DFT results

formula	space group	system	theory	remark	equilibrium activation energy of diffusion by Os vacancies, from its most stable site (Os-rich) [eV]	equilibrium activation energy of diffusion by Al vacancies, from its most stable site (Os-rich) [eV]	equilibrium activation energy of diffusion by Os vacancies, from its most stable site (Al-rich) [eV]	equilibrium activation energy of diffusion by Al vacancies, from its most stable site (Al-rich) [eV]
AlOs	Pm-3m	Ca solute, element-rich limits at μ_i = μ_i(pure element) or where a vacancy formation energy reaches zero, other compounds neglected	RPBE on r²SCAN geometries	the same calculation in r2SCAN missed its lab check; this route is in doubt	3.58	6.11	2.86	8.28